Simulation summary

TASK on r²SCAN geometries predicts that tungsten-doped rutile GeO2 (P42/mnm), 6.25% Ge-site substitution, 2.2×10²¹ cm⁻³ (neutral dopant array, unrelaxed cell (undoped r2SCAN lattice), site symmetry mmm, SOC off) (remark: not checked against measurements; another form is close in energy, and other methods may prefer it) has an E_V(doped) − E_V(undoped) with the host cores aligned of -0.041 eV, an unfolded weight at the valence band edge E_v of 99 %, a W contribution to the valence band maximum of 0.1 %, a VBM spin splitting (minority − majority) of 0.006 eV, a ΔE_C on doping (host-core aligned) of 0.249 eV and a fraction of spectral weight preserved at the conduction band edge of 92 %.
LAK on r²SCAN geometries gives InSb (F-43m) with Si on 1.56% of the In sites (2.3×10²⁰ cm⁻³) (periodic array of neutral dopants, at the undoped r2SCAN+rVV10 lattice, no spin-orbit coupling) (remark: not checked against measurements) an E_V(doped) − E_V(undoped) with the host cores aligned of -0.021 eV, an unfolded weight at the valence band edge E_v of 98 %, a Si contribution to the valence band maximum of 0.1 %, a ΔE_C on doping (host-core aligned) of -0.103 eV, a fraction of spectral weight preserved at the conduction band edge of 89 % and a Si-projected weight of the conduction-band edge of 2.4 %.
HSE06 on r²SCAN geometries gives wurtzite CdS, space group P6₃mc (No. 186), doped with Cl at 2.78% of the S sites (5.5×10^20 cm^-3) (non-SOC calculation, ordered array of charge-neutral dopants, undoped r2SCAN+rVV10 cell parameters) (remark: not checked against measurements) an E_V(doped) − E_V(undoped) with the host cores aligned of -0.034 eV, an unfolded weight at the valence band edge E_v of 94 %, a Cl contribution to the valence band maximum of 0.2 %, a ΔE_C on doping (host-core aligned) of -0.116 eV, a fraction of spectral weight preserved at the conduction band edge of 99 % and a Cl-projected weight of the conduction-band edge of 0.9 %.
LAK on r²SCAN geometries gives heavily doped InP (F-43m) with 1.56% substitution of In by Ga ([Ga] = 3.1×10²⁰ cm⁻³) (non-SOC calculation, ordered array of charge-neutral dopants, undoped r2SCAN+rVV10 cell parameters) (remark: not checked against measurements) an E_V(doped) − E_V(undoped) with the host cores aligned of -0.003 eV, an unfolded weight at the valence band edge E_v of 100 %, a Ga contribution to the valence band maximum of 0.2 %, a ΔE_C on doping (host-core aligned) of -0.019 eV, a fraction of spectral weight preserved at the conduction band edge of 99 % and a Ga-projected weight of the conduction-band edge of 1.2 %.
r2SCAN gives Si-substituted cubic BN (F-43m) ([Si] = 1.3×10²¹ cm⁻³, 1.56% of N sites) (regular array of uncharged dopant atoms, r2SCAN-optimized cell of the undoped host, site point group 3m, spin-orbit effects omitted) (remark: not checked against measurements; another form is close in energy, and other methods may prefer it) an E_V(doped) − E_V(undoped) with the host cores aligned of -0.177 eV, an unfolded weight at the valence band edge E_v of 82 %, a Si contribution to the valence band maximum of 1.1 %, a VBM spin splitting (minority − majority) of 0.026 eV, a ΔE_C on doping (host-core aligned) of -0.001 eV and a fraction of spectral weight preserved at the conduction band edge of 98 %.
LAK on r²SCAN geometries gives Zn2SnO4 (P4122) with Ce on 12.5% of the Sn sites (1.5×10²¹ cm⁻³) (periodic array of neutral dopants, at the undoped r2SCAN lattice, no spin-orbit coupling) (remark: not checked against measurements) an E_V(doped) − E_V(undoped) with the host cores aligned of 0.001 eV, an unfolded weight at the valence band edge E_v of 96 %, a Ce contribution to the valence band maximum of 0.7 %, a ΔE_C on doping (host-core aligned) of 0.202 eV, a fraction of spectral weight preserved at the conduction band edge of 87 % and a Ce-projected weight of the conduction-band edge of 2.6 %.
HSE06 on r²SCAN geometries gives hexagonal ZnO (P63mc) with As substituting for 6.25% of the Zn atoms (2.6×10²¹ cm⁻³) (dopants neutral and periodically arranged, cell fixed at undoped r2SCAN, Wyckoff site symmetry m, no SOC) (remark: not checked against measurements) an E_V(doped) − E_V(undoped) with the host cores aligned of -0.029 eV, an unfolded weight at the valence band edge E_v of 68 %, an As contribution to the valence band maximum of 0.7 %, a ΔE_C on doping (host-core aligned) of 0.245 eV, a fraction of spectral weight preserved at the conduction band edge of 79 % and an As-projected weight of the conduction-band edge of 6.9 %.
TASK on r²SCAN geometries predicts that ZnO (P63mc) with Ti on 6.25% of the Zn sites (2.6×10²¹ cm⁻³) (periodic array of neutral dopants, at the undoped r2SCAN lattice, site symmetry m, no spin-orbit coupling) (remark: not checked against measurements; another form is close in energy, and other methods may prefer it) has an E_V(doped) − E_V(undoped) with the host cores aligned of -0.015 eV, an unfolded weight at the valence band edge E_v of 74 %, a Ti contribution to the valence band maximum of 0.2 %, a VBM spin splitting (minority − majority) of 0.003 eV, a ΔE_C on doping (host-core aligned) of -0.057 eV and a fraction of spectral weight preserved at the conduction band edge of 96 %.
r2SCAN gives hexagonal ZnO (P63mc) with Bi substituting for 2.78% of the Zn atoms (1.2×10²¹ cm⁻³) (periodic dopants in charge state q = 0, undoped lattice parameters from r2SCAN, w/o SOC) (remark: not checked against measurements) an E_V(doped) − E_V(undoped) with the host cores aligned of 0.002 eV, an unfolded weight at the valence band edge E_v of 90 %, a Bi contribution to the valence band maximum of 0.0 %, a ΔE_C on doping (host-core aligned) of 0.362 eV, a fraction of spectral weight preserved at the conduction band edge of 73 % and a Bi-projected weight of the conduction-band edge of 6.9 %.
TASK on r²SCAN geometries gives InAs (F-43m) with Mn on 3.12% of the In sites (5.6×10²⁰ cm⁻³) (periodic array of neutral dopants, at the undoped r2SCAN+rVV10 lattice, no spin-orbit coupling) (remark: not checked against measurements) an E_V(doped) − E_V(undoped) with the host cores aligned of 0.056 eV, an unfolded weight at the valence band edge E_v of 91 %, a Mn contribution to the valence band maximum of 5.0 %, a VBM spin splitting (minority − majority) of -0.219 eV, a ΔE_C on doping (host-core aligned) of 0.099 eV and a fraction of spectral weight preserved at the conduction band edge of 96 %.
TASK on r²SCAN geometries predicts that heavily cadmium-doped GaSb (F-43m, 1.1×10²¹ dopant atoms/cm³ on 6.25% of the gallium sites) (non-SOC calculation, ordered array of charge-neutral dopants, undoped r2SCAN+rVV10 cell parameters) (remark: not checked against measurements) has an E_V(doped) − E_V(undoped) with the host cores aligned of 0.167 eV, an unfolded weight at the valence band edge E_v of 95 %, a Cd contribution to the valence band maximum of 2.8 %, a ΔE_C on doping (host-core aligned) of 0.140 eV, a fraction of spectral weight preserved at the conduction band edge of 91 % and a Cd-projected weight of the conduction-band edge of 0.8 %.
LAK on r²SCAN geometries predicts that heavily doped ZnSe (F-43m) with 1.56% substitution of Zn by In ([In] = 3.4×10²⁰ cm⁻³) (periodic dopants in charge state q = 0, undoped lattice parameters from r2SCAN, w/o SOC) (remark: not checked against measurements; its carriers are neither clearly free nor bound) has an E_V(doped) − E_V(undoped) with the host cores aligned of -0.011 eV, an unfolded weight at the valence band edge E_v of 99 %, an In contribution to the valence band maximum of 0.2 %, a VBM spin splitting (minority − majority) of 0.003 eV, a ΔE_C on doping (host-core aligned) of -0.083 eV and a fraction of spectral weight preserved at the conduction band edge of 86 %.
HSE06 on r²SCAN geometries predicts that Zn2SnO4 (P4122) doped to 3.1×10²¹ cm⁻³ with Zr on the Sn sublattice (25% of sites) (periodic dopants in charge state q = 0, undoped lattice parameters from r2SCAN, w/o SOC) (remark: not checked against measurements) has an E_V(doped) − E_V(undoped) with the host cores aligned of -0.012 eV, an unfolded weight at the valence band edge E_v of 98 %, a Zr contribution to the valence band maximum of 0.2 %, a ΔE_C on doping (host-core aligned) of 0.318 eV, a fraction of spectral weight preserved at the conduction band edge of 88 % and a Zr-projected weight of the conduction-band edge of 1.2 %.
LAK on r²SCAN geometries predicts that R3m InGaZnO4 with 11.1% of the In atoms replaced by Sc (1.4×10²¹ cm⁻³) (crystalline, separate Ga and Zn layers, periodic dopants (q = 0), undoped r2SCAN cell, w/o SOC) (remark: not checked against measurements) has an E_V(doped) − E_V(undoped) with the host cores aligned of 0.001 eV, an unfolded weight at the valence band edge E_v of 99 %, a Sc contribution to the valence band maximum of 0.1 %, a ΔE_C on doping (host-core aligned) of 0.123 eV, a fraction of spectral weight preserved at the conduction band edge of 98 % and a Sc-projected weight of the conduction-band edge of 0.9 %.
TASK on r²SCAN geometries gives substitutionally I-doped w-CdSe (P6_3mc), I on 6.25% of the Se sites, 1.1×10²¹ cm⁻³ (non-SOC calculation, ordered array of charge-neutral dopants, undoped r2SCAN+rVV10 cell parameters) (remark: not checked against measurements) an E_V(doped) − E_V(undoped) with the host cores aligned of -0.039 eV, an unfolded weight at the valence band edge E_v of 89 %, an I contribution to the valence band maximum of 0.8 %, a ΔE_C on doping (host-core aligned) of -0.111 eV, a fraction of spectral weight preserved at the conduction band edge of 97 % and an I-projected weight of the conduction-band edge of 1.2 %.
LAK on r²SCAN geometries predicts that 4H-SiC (P63mc) with a substitutional Mg concentration of 3.0×10²¹/cm³ (6.25% of C lattice sites) (periodic array of neutral dopants, site beside 4 Si (quasi-cubic), at the undoped r2SCAN lattice, site symmetry 1, no spin-orbit coupling) (remark: not checked against measurements; the structure may be peculiar to so small a cell; another form is close in energy, and other methods may prefer it) has an E_V(doped) − E_V(undoped) with the host cores aligned of -0.220 eV, an unfolded weight at the valence band edge E_v of 76 % and a Mg contribution to the valence band maximum of 0.1 %.